Simulation summary

Q: What does r2SCAN give for Pt2CuB2 (I4/mmm)?
A: The absorption of a small sphere in water (400 to 700 nm) is 12 μm²/μm³ and the absorption of a small sphere in water (700 to 1350 nm) is 6.4 μm²/μm³.